| Compound | Symmetry | Case | Method | Remark | Result |
|---|---|---|---|---|---|
| yttrium dodecaboride (YB₁₂) | Fm3̄m | - | DFT (r2SCAN) | - | minimum plasma energy over polarizations 5.36 eV; plasma frequency anisotropy ωp,mid/ωp,max along the principal axes 1; fraction of incident solar radiation absorbed by a flat surface 52 %; daylight transmittance at a film thickness of 10 nm 46 %; plasmonic figure of merit −ε′/ε″ at 633 nm 0.00; R at 633 nm 29 % |
| inverse perovskite Sr₃GeO | Pnma | - | hybrid DFT (HSE06) | - | calculated smallest direct band-gap energy Eg,dir 0.75 eV |
| Rb2Sb4S7 | P-1 | - | HSE06+D3 | - | calculated smallest direct band-gap energy Eg,dir 2.70 eV; calculated band gap with SOC 2.66 eV; ρ 3.94 g/cm3; energy relative to competing phases 18 meV atom⁻¹ |
| HgSb2 | P1 | no spin | r2SCAN+rVV10 | - | ΔHf 0.07 eV atom⁻¹ |
| copper magnesium oxide (CuMg₃O₄) | Pm3̄m | - | hybrid DFT (HSE06) | - | total magnetic moment per atom 0.00 μB/atom |
| A15 Nb₃Si | Pm3̄n | - | DFT (r2SCAN) | - | superconducting gap variation across the Fermi surface (r2SCAN, SOC-corrected where applicable) 45 %; r2SCAN London penetration depth λL in the clean limit, including any SOC correction 79 nm; intrinsic coherence length ξ0 (r²SCAN, SOC-corrected where applicable) 5 nm; electron–phonon coupling constant times mean square phonon energy (r2SCAN, including any spin–orbit correction) 622 meV²; r2SCAN logarithmically averaged phonon energy ħω_log, with the spin-orbit coupling correction if any 17.1 meV; depairing current density Jd of the defect-free crystal 332 MA/cm² |
| calcium rhodium carbide (Ca₃RhC₄) | C2/m | (111) slab | DFT (r2SCAN) | - | surface energy per unit area 0.71 J/m2 |
| Rb-Au-Pb compound RbAu₄Pb₄ | P4₂/nmc | - | r2SCAN+rVV10 | - | mean atomic volume 27.8 Å^3/atom |
| CsLiZnS2 | I-4m2 | (001) surface | r2SCAN+rVV10 | may be polar | surface energy per unit area 1.24 J/m2 |
| K3AuSn4 | Pmmn | (110) surface | r2SCAN+rVV10 | - | VBM depth below vacuum 2.74 eV |
| U-Pt-Cu compound UPt₆Cu | P4/mmm | - | DFT (r2SCAN) | - | maximum local magnetic moment 1.09 μ_B; saturation magnetization 0.00 T; magnitude of the spin polarisation P at the Fermi energy 0.00 %; magnetic energy difference ΔE = E_other − EFM (lowest-energy other order) -7 meV per magnetic atom |
| bismuth magnesium oxide (Bi₂Mg₄O₉) | P3̄c1 | - | an optimally tuned hybrid (PBE-based) | - | optimally tuned αSR 24.4 %; second central moment of the Wannier function used in the tuning procedure 0.96 Å² |